Calculated properties

| formula | symmetry | functional | remark | ΔE_mix vs. Pm-3m Ba3MgO and Pm-3m Ba3PbO [meV per atom] |
|---|---|---|---|---|
| barium magnesium lead oxide Ba6MgPbO2 | Fm-3m, cubic | mBEEF | doubtful | 26.06 |